LAK on r2SCAN geometries predicts that a Ga atom (bonded to 4 O at 1.82 to 1.86 Å) in amorphous In-Ga oxide (In:Ga = 1:1) (defect-free, quenched sample 3) (remark: such values missed their lab check; a learned potential made the glass) has a ⁷¹Ga quadrupolar coupling constant C_Q of 13.6 MHz.
HSE06 on r2SCAN geometries predicts that a Ga atom (bonded to 4 O; 2.68 Å from the defect) at an O vacancy holding two H (charge +2; as one H on metal and a hydroxyl; the missing O was bonded to 2 Ga and 1 Zn; nearest metals Ga at 1.8 Å, Zn at 2.0 Å, Ga at 2.7 Å, Zn at 3.1 Å and Zn at 3.6 Å) in underdense amorphous InGaZnO₄ of density 5.24 g/cm³ (remark: such values missed their lab check; a learned potential made the glass) has a ⁷¹Ga quadrupolar coupling constant C_Q of 31.9 MHz.
r2SCAN with semicore states gives a Ga atom (bonded to 4 O at 1.81 to 1.87 Å) in amorphous multicomponent oxide with In, Ga and Zn cations in a mole ratio of 1:3:2 (pristine structure from quench run 3) (remark: such values missed their lab check; a learned potential made the glass) a ⁷¹Ga quadrupolar coupling constant C_Q of -21.4 MHz.
LAK on r2SCAN geometries gives a Ga atom (bonded to 5 O; 2.97 Å from the defect) at interstitial H (charge +1; as a hydroxyl; nearest metals In at 2.5 Å, Zn at 2.5 Å, Zn at 2.5 Å, Ga at 2.7 Å and Ga at 3.0 Å) in amorphous multicomponent oxide with In, Ga and Zn cations in a mole ratio of 3:1:2 (remark: such values missed their lab check; a learned potential made the glass; the sign means little, as η is near 1) a ⁷¹Ga quadrupolar coupling constant C_Q of 9.2 MHz.
LAK on r2SCAN geometries gives a Ga atom (bonded to 4 O at 1.85 to 1.87 Å) in amorphous indium gallium oxide with an atomic In:Ga ratio of 1:5 (pristine structure from quench run 1) (remark: such values missed their lab check; a learned potential made the glass) a ⁷¹Ga quadrupolar coupling constant C_Q of -12.4 MHz.
HSE06 on r2SCAN geometries predicts that a Ga atom (with a share of the trapped electrons; neighbours O at 1.88, 1.97, 1.98 and 1.99 Å; nearest metal Ga at 2.72 Å; 1.74 Å from the defect) at an O vacancy (charge 0; the missing O was bonded to 1 In and 2 Ga; nearest metals Ga at 1.6 Å, Ga at 1.7 Å, In at 2.2 Å, In at 3.3 Å and Ga at 3.5 Å) in amorphous indium gallium oxide with an atomic In:Ga ratio of 1:2 (remark: such values missed their lab check; a learned potential made the glass) has a ⁷¹Ga quadrupolar coupling constant C_Q of 23.8 MHz and an asymmetry ηQ of the quadrupole coupling tensor of 0.78.
DFT (r2SCAN) predicts that a Ga atom (bonded to 5 O; 3.44 Å from the defect) at interstitial H (charge +1; as a hydroxyl; nearest metals In at 2.7 Å, In at 2.8 Å, In at 2.9 Å, In at 3.0 Å and In at 3.1 Å) in amorphous multicomponent oxide with In, Ga and Zn cations in a mole ratio of 4:1:1 (remark: such values missed their lab check; a learned potential made the glass; includes a lasting rearrangement of the glass) has a ⁷¹Ga quadrupolar coupling constant C_Q of 15.2 MHz and an asymmetry ηQ of the quadrupole coupling tensor of 0.30.
LAK on r2SCAN geometries predicts that a Ga atom (bonded to 5 O at 1.89 to 1.99 Å) in amorphous Ga2O3 (defect-free, quenched sample 2) (remark: such values missed their lab check; a learned potential made the glass) has a ⁷¹Ga quadrupolar coupling constant C_Q of 13.9 MHz.
DFT (r2SCAN) gives a Ga atom (with a share of the trapped electrons; neighbours O at 1.90, 1.93, 1.93 and 2.11 Å; nearest metal Zn at 2.52 Å; 1.67 Å from the defect) at an O vacancy (charge 0; the missing O was bonded to 1 In, 1 Ga and 2 Zn; nearest metals Zn at 1.5 Å, Ga at 1.7 Å, In at 1.9 Å, Zn at 2.6 Å and Zn at 3.6 Å) in amorphous multicomponent oxide with In, Ga and Zn cations in a mole ratio of 2:1:2 (remark: such values missed their lab check; a learned potential made the glass) a ⁷¹Ga quadrupolar coupling constant C_Q of 12.1 MHz and an asymmetry ηQ of the quadrupole coupling tensor of 0.68.
LAK on r2SCAN geometries predicts that a Ga atom (bonded to 5 O at 1.90 to 2.02 Å) in amorphous multicomponent oxide with In, Ga and Zn cations in a mole ratio of 2:3:1 (pristine structure from quench run 2) (remark: such values missed their lab check; a learned potential made the glass) has a ⁷¹Ga quadrupolar coupling constant C_Q of 16.0 MHz.
LAK on r2SCAN geometries gives a Ga atom (bonded to 4 O at 1.81 to 1.92 Å) in amorphous gallium zinc oxide with an atomic Ga:Zn ratio of 2:1 (pristine structure from quench run 2) (remark: such values missed their lab check; a learned potential made the glass) a ⁷¹Ga quadrupolar coupling constant C_Q of 11.5 MHz.
LAK on r2SCAN geometries predicts that a Ga atom (bonded to 5 O at 1.84 to 2.05 Å) in amorphous multicomponent oxide with In, Ga and Zn cations in a mole ratio of 2:2:1 (pristine structure from quench run 1) (remark: such values missed their lab check; a learned potential made the glass) has a ⁷¹Ga quadrupolar coupling constant C_Q of -28.6 MHz.
HSE06 on r2SCAN geometries gives a Ga atom (neighbours O at 1.84, 1.84 and 1.88 Å; H at 1.59 Å; nearest metal Ga at 3.00 Å; 1.59 Å from the defect) at an O vacancy holding two H (charge 0; as two H on metals; the missing O was bonded to 2 In, 1 Ga and 1 Zn; nearest metals Zn at 1.9 Å, Ga at 2.1 Å, In at 2.5 Å, In at 3.1 Å and In at 3.6 Å) in amorphous In-Ga-Zn oxide (In:Ga:Zn = 3:2:1) (remark: such values missed their lab check; a learned potential made the glass) a ⁷¹Ga quadrupolar coupling constant C_Q of 26.2 MHz and an asymmetry ηQ of the quadrupole coupling tensor of 0.28.
HSE06 on r2SCAN geometries gives a Ga atom (bonded to 4 O; 2.39 Å from the defect) at interstitial H (charge -1; as a hydroxyl; nearest metals Ga at 2.3 Å, Ga at 2.4 Å, Zn at 2.6 Å, Zn at 2.6 Å and Zn at 2.6 Å) in amorphous multicomponent oxide with In, Ga and Zn cations in a mole ratio of 2:1:1 (remark: such values missed their lab check; a learned potential made the glass; it may ionize in a larger cell; metals trap two of the electrons, and in HSE06 such forms are almost never as stable as charge +1) a ⁷¹Ga quadrupolar coupling constant C_Q of 27.9 MHz.
LAK on r2SCAN geometries gives a Ga atom (bonded to 4 O at 1.81 to 1.86 Å) in amorphous In-Ga-Zn oxide (In:Ga:Zn = 1:1:2) (defect-free, quenched sample 2) (remark: such values missed their lab check; a learned potential made the glass) a ⁷¹Ga quadrupolar coupling constant C_Q of 12.1 MHz.
r2SCAN with semicore states gives a Ga atom (bonded to 4 O at 1.85 to 1.94 Å) in amorphous gallium zinc oxide with an atomic Ga:Zn ratio of 1:1 (pristine structure from quench run 1) (remark: such values missed their lab check; a learned potential made the glass) a ⁷¹Ga quadrupolar coupling constant C_Q of 22.1 MHz.
LAK on r2SCAN geometries gives a Ga atom (bonded to 4 O at 1.81 to 1.91 Å) in amorphous In-Ga oxide (In:Ga = 3:1) (defect-free, quenched sample 1) (remark: such values missed their lab check; a learned potential made the glass) a ⁷¹Ga quadrupolar coupling constant C_Q of -14.2 MHz.
LAK on r2SCAN geometries gives a Ga atom (bonded to 4 O; 2.48 Å from the defect) at an O vacancy holding two H (charge 0; as two H on metals; the missing O was bonded to 1 In, 1 Ga and 2 Zn; nearest metals Ga at 1.8 Å, Zn at 1.8 Å, Zn at 2.5 Å, In at 2.9 Å and Zn at 3.5 Å) in amorphous In-Ga-Zn oxide (In:Ga:Zn = 1:3:6) (remark: such values missed their lab check; a learned potential made the glass; includes a lasting rearrangement of the glass; the sign means little, as η is near 1) a ⁷¹Ga quadrupolar coupling constant C_Q of -17.0 MHz.
HSE06 on r2SCAN geometries predicts that a Ga atom (bonded to 4 O; 3.47 Å from the defect) at an O vacancy holding one H (charge -1; as H on metal; the missing O was bonded to 3 Ga; nearest metals Ga at 1.5 Å, Ga at 1.7 Å, Ga at 1.9 Å, Ga at 3.3 Å and Ga at 3.5 Å) in amorphous gallium zinc oxide with an atomic Ga:Zn ratio of 5:1 (remark: such values missed their lab check; a learned potential made the glass; metals trap two of the electrons, and in HSE06 such forms are almost never as stable as charge +1) has a ⁷¹Ga quadrupolar coupling constant C_Q of -19.4 MHz.
LAK on r2SCAN geometries predicts that a Ga atom (bonded to 5 O at 1.84 to 2.03 Å) in amorphous multicomponent oxide with In, Ga and Zn cations in a mole ratio of 1:4:1 (pristine structure from quench run 1) (remark: such values missed their lab check; a learned potential made the glass) has a ⁷¹Ga quadrupolar coupling constant C_Q of -20.6 MHz.
LAK on r2SCAN geometries gives a Ga atom (bonded to 5 O; 3.36 Å from the defect) at an O vacancy holding one H (charge -1; as H on metal; the missing O was bonded to 3 In and 1 Zn; nearest metals In at 2.2 Å, In at 2.2 Å, Zn at 2.3 Å, In at 2.3 Å and Ga at 3.2 Å) in amorphous multicomponent oxide with In, Ga and Zn cations in a mole ratio of 4:2:3 (remark: such values missed their lab check; a learned potential made the glass; it may ionize in a larger cell; metals trap two of the electrons, and in HSE06 such forms are almost never as stable as charge +1) a ⁷¹Ga quadrupolar coupling constant C_Q of 11.2 MHz.
LAK on r2SCAN geometries gives a Ga atom (bonded to 4 O at 1.81 to 1.88 Å) (the lower in coupling of 2 such) in amorphous indium gallium oxide with an atomic In:Ga ratio of 2:1 (pristine structure from quench run 2) (remark: such values missed their lab check; a learned potential made the glass) a ⁷¹Ga quadrupolar coupling constant C_Q of 14.0 MHz.